Calculated properties

Mo segregated to the Σ11 (113)[1$\bar{1}$0] symmetric tilt GB in face-centred cubic Ir, substitutional (Ir replaced), solute loading 8.16 atoms per nm² by PBEsol+SOC + Landauer transport (remark: the same calculation in r2SCAN missed its lab check on pure metals' clean boundaries; the solute hardly binds there; the solute's site lies off the boundary plane; may not be converged) -> increase in resistance-area product over the clean boundary 0.429 fΩ m², resistance-area product 0.757 fΩ m², R̄ 59.5 %, ballistic Landauer conductance per unit area 0.7858 ×10¹⁵ S/m²
zb-Al$_{0.75}$Sc$_{0.25}$N:Ga with Ga on 50% of cation sites, no applied stress, one SQS realization with cell contents Ga$_{24}$Sc$_{12}$Al$_{12}$N$_{48}$ by DFT (LDA) (remark: not checked against measurements) -> total energy relative to the wurtzite structure 61.6 meV per formula unit
a-Al$_2$O$_3$, reaction Al-O + H2O → Al-OH + H-O of one molecule with one Al-O bond, product structure, from one representative bond of length 1.78 Å between the attacked Al (bound to 5 O) and the departing O (bound to 3 Al, at 129° and 136° to the bond) by r2SCAN+rVV10 (remark: a learned potential made the glass; other bonds change too; the attacked bond doesn't fully break) -> Bader effective charge of the Al being attacked 2.51 e, net Bader charge on the departing O -1.57 e, QTAIM charge of the molecule's O atom -1.51 e, Bader effective charge of the H atom that undergoes transfer 0.66 e
monoclinic HfO$_2$($\bar{1}$11) after fluorination to a coverage of 18.3 F/nm², one impact of a neutral 5 eV H atom, incident along the normal, aimed at a point 0.1 Å from the highest Hf atom, on a line that passes 0.54 Å from F 1.8 Å above the top and 0.10 Å from Hf at the top, slab at 0 K, depths below the host's highest atom, negative above it by r2SCAN molecular dynamics (remark: the total energy wasn't well conserved; one trajectory, not a mean) -> kinetic energy (KE) of the bombarding particle after 11.8 fs 3.91 eV, kinetic energy (KE) of the bombarding particle after 14 fs 4.10 eV, kinetic energy (KE) of the bombarding particle after 21 fs 4.20 eV, kinetic energy (KE) of the bombarding particle after 27.9 fs 3.29 eV, kinetic energy (KE) of the bombarding particle after 34.8 fs 4.21 eV, kinetic energy (KE) of the bombarding particle after 41.4 fs 4.29 eV
the gas-phase ion-pair formation e⁻ + HfI4 → HfI3⁺ + I⁻ + e⁻ by PBE0-D3(BJ)//ωB97X-D3(BJ) (remark: not checked against measurements) -> thermochemical threshold at 0 K 8.02 eV
W$_2$C [P$\bar{3}$1m], titanium atom occupying a tungsten lattice site, chemical-potential range limited by precipitation of the pure elements or by vacancies forming spontaneously, without other compounds as competing phases by RPBE on r2SCAN geometries (remark: not checked against measurements) -> solution energy of Ti under W-rich conditions, relative to bulk Ti -1.84 eV, solution energy of Ti under C-rich conditions, relative to bulk Ti -1.89 eV
aqueous [WO(C6H6O7)(OH)2], distorted octahedral, singlet, ligand bound by 1 alcohol O and 2 carboxyl O, protonated at carboxyl O ×2; ligand, in any protonation state: citrate by ωB97M-V/SMD//B3LYP-D4 with no outer waters -> highest occupied MO energy -10.395 eV, E(LUMO) (may correspond to a diffuse state) -0.102 eV, continuum solvation energy -150.6 kJ/mol, dipole moment μ 12.38 D
RuTi [Pm-3m], Co migration by the vacancy mechanism, on Ti's site, paired with a vacancy of Ti, rich limits set by the pure elements or spontaneous vacancies, ignoring other compounds by optB86b-vdW on r2SCAN geometries (remark: the same calculation in r2SCAN missed its lab check; an upper bound; diffusion in real samples may be far faster) -> activation energy of diffusion with equilibrium vacancies, Ru-rich 4.78 eV, activation energy of diffusion with equilibrium vacancies, Ti-rich 6.31 eV
wurtzite GaN [P6$_3$mc], N vacancy, q = +1, defect density 1×10²⁰ cm⁻³, RTA at 300 K, without phonon-carrier scattering by PBEsol (partly with r2SCAN force constants) + T-matrix and Boltzmann transport (remark: the same calculation in r2SCAN missed its lab check on dopants that give free carriers; the defect's scattering is probably a little low; a lower structure may have been missed; this charge state may not be the stable one) -> phonon frequency at 50% cumulative lattice thermal conductivity 1.7 THz, Λ$_{ph}$ at 50% cumulative κ$_{ph}$ 890 nm
amorphous In-Ga oxide (In:Ga = 1:1), Ga atom (neighbours O at 1.83, 1.84, 1.87 and 1.90 Å; H at 1.92 Å; nearest metal Ga at 3.06 Å; 1.92 Å from the defect) at interstitial H (charge 0; as H on metal; nearest metals Ga at 1.9 Å, Ga at 2.5 Å, In at 2.7 Å, Ga at 2.7 Å and In at 2.7 Å) by LAK on r2SCAN geometries (remark: a learned potential made the glass; the isotropic part lacks core polarization; this form is never the stable one in HSE06) -> Fermi contact term of the ⁶⁹Ga nucleus -194 MHz, gallium-69 principal hyperfine value of least magnitude -178 MHz, intermediate-magnitude principal value of the ⁶⁹Ga hyperfine tensor -200 MHz, ⁶⁹Ga hyperfine principal value (largest in magnitude) -204 MHz
SrTiO$_3$–LaAlO$_3$ perovskite superlattice with (111) orientation, 3 and 1 cation planes in turn, stress-free, space group P1, pseudocubic axes a ≤ b ≤ c, single domain at 0 K and fixed strain by DFT-PBEsol (remark: the same calculation in r2SCAN+rVV10 missed its lab check; a very soft mode makes the permittivity uncertain normal to the layers; the cell is polar, so this may be a frozen ferroelectric's response; omits the quantum motion that keeps real SrTiO3 non-polar) -> average static permittivity ⟨ε$_s$⟩ 72.4, static k value (out of plane) 79.3, static dielectric constant along a 68.7, total (electronic + ionic) dielectric constant along b 76.7, static relative permittivity along the c axis 72.0
gas-phase ligand exchange Zn(CH3)2 + Zn(C2H5)2 → Zn(C2H5)(CH3) + Zn(C2H5)(CH3) by ωB97M-V//ωB97X-D3(BJ) (remark: not checked against measurements) -> ΔH of reaction at 298 K 0.2 kJ/mol, ΔG$_{rxn}$ (100 °C, 1 bar) -6.6 kJ/mol, ΔG$_{rxn}$ (200 °C, 1 bar) -8.4 kJ/mol, ΔG$_{rxn}$ (300 °C, 1 bar) -10.3 kJ/mol, ΔG$_{rxn}$ (400 °C, 1 bar) -12.1 kJ/mol
RuI⁻ + O dissociation channel of electron attachment to an isolated RuOI molecule by CCSD(T)//ωB97X-D3(BJ) (remark: not checked against measurements; some of this molecule's thresholds have a large triples correction; a ground state's spin is unsure) -> thermochemical threshold at 0 K 3.11 eV
3C-SiC [F-43m], Pt on Si's site, charge +2, no free-carrier scattering, 1e20 defects/cm³ by r2SCAN + T-matrix and Boltzmann transport (remark: this method missed its lab check on dopants that give free carriers; the defect's scattering is probably a little low) -> LTC at 300 K with the defect modelled solely by changes in interatomic force constants 341 W/mK
gas-phase reaction Zn(triaz)2 → Zn(triaz) + triaz, triaz: 1,3-diisopropyltriazenido by PBE0-D3(BJ) (remark: not checked against measurements) -> bond dissociation enthalpy, ΔH_298 342.5 kJ/mol, entropy change of the reaction at 298 K and 1 bar 221 J/(mol K)
bare Co(0001) substrate, ordered monolayer of the alkyne C10H18 (R-C≡CH → RCC* + ½ H2, R = octyl) by rev-vdW-DF2 (remark: not checked against measurements; a small difference, which magnifies errors) -> differential reaction energy per molecule from 3.81 to 4.76 molecules/nm² (negative = favorable) -2.7 eV, differential reaction energy per molecule from 4.76 to 5.44 molecules/nm² (negative = favorable) -1.8 eV
YNiSi [Pnma], crystal structure from r2SCAN, cell edges b, a, c in order of increasing length by HSE06 + Boltzmann transport with a constant relaxation time (remark: the same calculation in r2SCAN missed its lab check on Hall coefficients for a constant mean free path; so anisotropic that a polycrystal's value can lie far from the mean) -> ordinary low-field Hall coefficient R$_H$ for B ∥ a at 295 K (negative for electrons) 5.71 ×10⁻¹⁰ m³/C, weak-field ordinary Hall coefficient at 295 K with the magnetic field along the b axis -0.969 ×10⁻¹⁰ m³/C, ordinary part of the weak-field Hall coefficient at 295 K for H//c (R$_H$ < 0 if electron-like) 3.33 ×10⁻¹⁰ m³/C, orientation-averaged normal Hall coefficient at 295 K (low field, negative for n-type conduction) 2.69 ×10⁻¹⁰ m³/C
amorphous indium gallium zinc oxide with an atomic ratio of In:Ga:Zn = 5:1:3, O atom (bonded to 3 In and 1 Zn; 3.32 Å from the defect) at an O vacancy (charge 0; the missing O was bonded to 3 In and 1 Zn; nearest metals In at 1.7 Å, In at 1.9 Å, Zn at 2.2 Å, In at 2.7 Å and In at 3.5 Å) by DFT (r2SCAN) (remark: such values missed their lab check; a learned potential made the glass) -> oxygen-17 quadrupolar coupling C_Q -1.69 MHz, quadrupole asymmetry parameter η 0.43
CH$_3$CH$_2$CH$_2$CH(a) → CH$_3$CH$_2$CH$_2$C(a) + H(a) step on the C49-TiSi$_2$(021) slab terminated by Si (bulk cell with a < c < b) by optB88-vdW//rev-vdW-DF2 (remark: not checked against measurements) -> reaction energy with each species adsorbed separately -0.25 eV
monoclinic (P21/c) HfO2 with Be on 3.12% of the cation sites and compensating vacancies on 1.56% of the O sites, clamped to the polar phase's (001) plane at 0% biaxial strain, in its own lowest orientation, one quasi-random Hf31BeO63 cell by DFT (r2SCAN) (remark: not checked against measurements) -> direction-averaged clamped-strain static permittivity 17.5, ε$_⊥$ at constant strain (long axis ∥ film normal, twofold axis in the film plane) 14.8, mean electronic dielectric constant 4.50, lowest principal static dielectric constant at constant strain 14.5, intermediate principal value of the clamped static dielectric tensor 18.9, largest principal low-frequency dielectric constant, clamped (fixed strain) 19.1
gas-phase dissociation Se(NH2)(NEtMe)⁻ (in loosely held pieces) → Se(NH2)⁻ + NEtMe by ωB97M-V//ωB97X-D3(BJ) (remark: not checked against measurements; the ion is at best metastable) -> reaction energy for dissociation at 0 K 0.47 eV
amorphous SiO$_2$ with 4.1 OH/nm², MoO2Cl2 adsorbed on a full inhibitor layer of butyl(dimethylamino)dimethylsilane (bound by SiMe2(nBu)(NMe2) + H* → SiC6H15* + C2H7N; 2.1 per nm²), less one molecule per cell,, cell footprint 1.45 nm² by transition-state theory on rev-vdW-DF2//r2SCAN+rVV10 (remark: not checked against measurements; one patch of a glass that a learned potential made; the slab has a lower form; with estimated vibrations) -> log10 of the first-order rate constant for molecular desorption in s⁻¹ at 250 °C 12.6
Ti on Zr's site in free-standing monolayer 1T-ZrSe2 by hybrid DFT (HSE06) (remark: such values missed their lab check) -> (0/−1) level relative to the valence band maximum 0.96 eV, (0/−1) level's depth below the conduction band minimum 0.25 eV, ε(0/-1) − E$_{vac}$ -5.22 eV
amorphous In-Ga-Zn oxide (In:Ga:Zn = 1:3:2), Zn atom (neighbours O at 1.94, 1.95, 1.95 and 2.06 Å; nearest metal Ga at 3.10 Å; 2.58 Å from the defect) at interstitial H (charge +1; as a hydroxyl; nearest metals Zn at 2.5 Å, In at 2.5 Å, Ga at 2.5 Å, Zn at 2.6 Å and In at 2.7 Å) by LAK on r2SCAN geometries (remark: such values missed their lab check; a learned potential made the glass) -> ⁶⁷Zn quadrupole coupling C_Q (eQV_zz/h) 18.9 MHz, quadrupole asymmetry parameter η 0.35
bare W(110) substrate, ordered monolayer of the amine C10H6F17N (R-NH2 → RNH2*, R = 1H,1H,2H,2H-perfluorodecyl), coverage 3.54 molecules nm⁻², 1 per surface cell by BEEF-vdW on rev-vdW-DF2 geometries (remark: not checked against measurements) -> ΔE$_{rxn}$ per molecule (vs uncoated surface + gas, negative if favourable) -1.81 eV, substrate work function before coating 5.05 eV
Si substituting for Al at the Σ3 (111)[1-10] symmetric tilt grain boundary in CsCl-type RuAl, 6.49 solute atoms per nm² by DFT (r2SCAN) (remark: the solute's site lies off the boundary plane) -> minimum Si–Ru separation 2.40 Å, minimum Si–Al separation 3.01 Å, net Bader charge of the Si solute atom 0.58 e, segregation-induced normal expansion of the grain boundary, relative to the undecorated boundary 0.01 Å
surface reaction CHCHCHCCHO* + O* ⟶ CHCHCHCCO* + OH* on the Cu(111) slab by harmonic transition-state theory on rev-vdW-DF2 (remark: this method missed its lab check on barriers) -> log10 of the forward reaction rate per site in s⁻¹ at unit coverages and 200 °C 1.0, log10 of the forward reaction rate per site in s⁻¹ at unit coverages and 300 °C 3.2, log10 of the forward reaction rate per site in s⁻¹ at unit coverages and 400 °C 4.7, log10(k$_{rev}$/s⁻¹) at 300 °C, per site at unit coverages 0.9
TaC [Fm-3m], interstitial N, under 1 bar of N2, if no compound forms by RPBE on rescaled r2SCAN geometries (remark: not checked against measurements) -> common logarithm of the equilibrium N-to-host atom ratio in solid solution at 100 °C -62.4, common logarithm of the equilibrium N-to-host atom ratio in solid solution at 400 °C -36.5, common logarithm of the equilibrium N-to-host atom ratio in solid solution at 800 °C -24.4
gaseous AlMe2(NEt2), name: (diethylamido)dimethylaluminium by binary-encounter-Bethe (BEB) theory on Hartree-Fock orbitals with an ωB97M-V threshold (remark: not checked against measurements) -> ionization rate constant K$_{iz}$ for Maxwellian electrons at T$_e$ = 2 eV 6.2e-16 m³/s, ionization rate constant K$_{iz}$ for Maxwellian electrons at T$_e$ = 3 eV 4.5e-15 m³/s, ionization rate constant K$_{iz}$ for Maxwellian electrons at T$_e$ = 5 eV 2.8e-14 m³/s, ionization rate constant K$_{iz}$ for Maxwellian electrons at T$_e$ = 10 eV 1.5e-13 m³/s
Mg(OH)⁻ + F dissociation channel of electron attachment to an isolated MgF(OH) molecule by ωB97M-V//ωB97X-D3(BJ) (remark: not checked against measurements) -> thermochemical threshold at 0 K 4.88 eV
amorphous indium gallium zinc oxide with an atomic ratio of In:Ga:Zn = 1:1:4, O atom (of a hydroxyl; neighbours Zn at 1.96 Å (which has 4 O), Zn at 1.99 Å (5 O), In at 2.21 Å (4 O); H at 0.979 Å; 0.98 Å from the defect) at interstitial H (charge -1; as a hydroxyl; nearest metals Zn at 2.4 Å, Zn at 2.6 Å, Zn at 2.6 Å, Ga at 2.7 Å and In at 2.7 Å) by LAK on r2SCAN geometries (remark: such values missed their lab check; a learned potential made the glass; the structure isn't a minimum in HSE06; it may ionize in a larger cell; metals trap two of the electrons, and in HSE06 such forms are almost never as stable as charge +1) -> oxygen-17 quadrupolar coupling C_Q -5.29 MHz, quadrupole asymmetry parameter η 0.07
gas-phase reaction BMe2(nBu) → BHMe2 + C4H8, C4H8: 1-butene by r2SCAN-D4//PBE0-D3(BJ) (remark: the same calculation in ωB97M-V missed its lab check; the saddle lies below the separated products) -> one-step enthalpic barrier at 298 K 131.1 kJ/mol